Computed values

formula, space group, functional, atomic volume [Å^3/atom]
ScLuY2O6, I-42m, r²SCAN, 14.1